Formula  Symmetry  System  Method  Remark  Result
Ni3ScAs2(11-3) slab  #12  -  RPBE  -  RPBE adsorption energy of OH -0.82 eV; E_ad of Cl using RPBE -1.43 eV; RPBE-calculated ΔE_ads(Cl) − ΔE_ads(OH) -0.617 eV
Zn16AgSc2(0001) slab  #160  -  RPBE  relaxed again to a volume 8% larger than its try's  RPBE adsorption energy of OH -1.11 eV; E_ad of Cl using RPBE -1.67 eV; RPBE-calculated ΔE_ads(Cl) − ΔE_ads(OH) -0.561 eV
Ga5Ir6Mg  #65  -  RPBE  -  RPBE adsorption energy of OH -0.06 eV; RPBE adsorption energy of OOH 3.29 eV; RPBE adsorption energy difference (OH minus OOH) -3.347 eV
NiCuSe2(10-11) slab  #156  slab: large  RPBE  -  RPBE adsorption energy of OH 1.18 eV; RPBE adsorption energy of OOH 4.44 eV; RPBE adsorption energy difference (OH minus OOH) -3.26 eV
Ti3Si  P63/mmc  -  RPBE  -  RPBE adsorption energy of OH -2.29 eV; E_ad of Cl using RPBE -2.54 eV; RPBE-calculated ΔE_ads(Cl) − ΔE_ads(OH) -0.255 eV
Pt2PbTe3(0001) slab  #164  -  RPBE  relaxed again to a volume 10% larger than its try's  RPBE adsorption energy of OH 0.37 eV; RPBE adsorption energy of OOH 3.66 eV; RPBE adsorption energy difference (OH minus OOH) -3.286 eV
Ga4Ba3O9(100) slab  #2  slab: large  RPBE  -  RPBE adsorption energy of OH 1.08 eV
Zr4GaN3(0001) slab  #194  slab: large  RPBE  -  RPBE adsorption energy of OH -2.238 eV
Os3Te8  R-3  (10-11) surface  RPBE  -  RPBE adsorption energy of OH 0.45 eV; RPBE adsorption energy of OOH 3.42 eV; RPBE adsorption energy difference (OH minus OOH) -2.972 eV